Compound & Space group & Method & Surface formation energy [J m⁻²] \\
\hline
CsGa$_2$(001) & P2$_1$/m & r²SCAN+rVV10 & 0.10 \\